Calculated properties

With HSE, we obtain for CsScI3 in P63/mmc a volume of 42.2 A^3/atom.

With r²SCAN, we obtain for ScPtGe in P63/mmc a volume of 17.3 A^3/atom.